First-principles data

| compound | space group | system | method | remark | result |
|---|---|---|---|---|---|
| CuAu3 | Pm-3m, cubic | - | PBEsol | - | mean magnitude of the group velocity on the Fermi surface 8.215 10⁵ m/s |
| BiIn | P4/nmm, tetragonal | biaxial ε∥ = +1.5%, (001) plane | optB88-vdW | doubtful: the k-mesh, or the interpolation on it, may be too coarse | mean magnitude of the group velocity on the Fermi surface 6.248 10⁵ m/s |
| TaNbRu2 | P4/mmm | - | rSCAN | doubtful | mean magnitude of the group velocity on the Fermi surface 4.076 10⁵ m/s |
| In2LuSi | P4/mmm, tetragonal | - | PW91 | - | mean magnitude of the group velocity on the Fermi surface 7.394 10⁵ m/s; GH 24.98 GPa; E_Hill 66.31 GPa; elastic stiffness constant C11 99.92 GPa; elastic stiffness constant C12 49.19 GPa; elastic stiffness constant C13 48.72 GPa |
| NiAgSeTe | R3m, rhombohedral | under 12 GPa pressure | PBEsol | - | mean magnitude of the group velocity on the Fermi surface 5.933 10⁵ m/s |
| Mo2NbZr | P2/m, monoclinic | - | r2SCAN | doubtful | mean magnitude of the group velocity on the Fermi surface 4.621 10⁵ m/s |
| hcp Ni | - | - | PBE | doubtful | mean magnitude of the group velocity on the Fermi surface 2.184 10⁵ m/s |
| SnSb | P4/mmm, tetragonal | [110] axis strained uniaxially by -0.75% | PBE | doubtful | mean magnitude of the group velocity on the Fermi surface 11.39 10⁵ m/s |